{"formula": "W2Re2S7Se", "sg": "Pm", "xc": "MACE-MPA-0 (machine-learned potential)", "remark": "doubtful: it includes the strain energy of another functional's geometry", "formation energy from the elements [eV/atom]": -0.55}
{"formula": "tetragonal calcium titanium trioxide perovskite", "xc": "GGA-PBEsol", "formation energy from the elements [eV/atom]": -3.27, "lab value": "CaTiO3 (α): formation enthalpy -1658.5 kJ/mol (298 K)"}
{"formula": "Ba2H3NO6", "sg": "P-62m", "xc": "PBE+D3(BJ)", "formation energy from the elements [eV/atom]": -1.62}
{"formula": "K2 O8 Rb1 Ta1", "sg": "I-4", "xc": "GGA-PBEsol", "formation energy from the elements [eV/atom]": -1.52}
{"formula": "F6 In1 Rb2 Sc1", "sg": "Fm-3m", "xc": "GGA-PBE", "formation energy from the elements [eV/atom]": -3.03}
{"formula": "Cd1 F9 K3 Mg2", "sg": "P-3m1", "xc": "MS2", "remark": "doubtful: it includes the strain energy of another functional's geometry", "formation energy from the elements [eV/atom]": -2.93}
{"formula": "In2Al2SeS5", "sg": "C2", "xc": "PET-MAD-S 1.6 (machine-learned potential)", "formation energy from the elements [eV/atom]": -0.92}
{"formula": "As1 Au1 K2", "sg": "Cmcm", "xc": "r²SCAN", "remark": "doubtful: it includes the strain energy of another functional's geometry", "formation energy from the elements [eV/atom]": -0.63}